According to r²SCAN, the Mo_In defect in monoclinic indium orthoniobate (substitution level 1/4) has a lattice constant a of 4.824 Å, a lattice constant b of 5.782 Å, a lattice constant c of 5.161 Å, a mean distance from the doped site to its 6 nearest neighbours of 2.111 Å and a change in volume per atom of -0.831 %.
At the r²SCAN level, B substituting for C in Ti2GaC (space group R3m) (1 in 7) shows a lattice constant a of 3.072 Å, a lattice constant c of 20.24 Å, a mean distance from the doped site to its 6 nearest neighbours of 2.158 Å and a change in volume per atom of 1.081 %.